formula	system	method	kinetic energy of the primary knock-on atom at 25.71 fs [eV]	kinetic energy of the primary knock-on atom at 40.55 fs [eV]	kinetic energy of the primary knock-on atom at 60.74 fs [eV]	kinetic energy of the primary knock-on atom at 88.81 fs [eV]	kinetic energy of the primary knock-on atom at 130.91 fs [eV]	kinetic energy of the primary knock-on atom at 195.95 fs [eV]
N2 O1 Si2	lattice N atom given an initial recoil energy, sinoite structure, c < b < a, PKA bonded to 3 Si, 200-atom supercell, 0 K, recoil along [-0.36 -1 0.1], 69° from the direction to a bonded neighbor, impact parameter 0.2 Å with the O atom 4.1 Å ahead, single trajectory, PKA energy 17.2 eV	r²SCAN molecular dynamics	2.10	0.45	0.10	0.25	0.46	0.37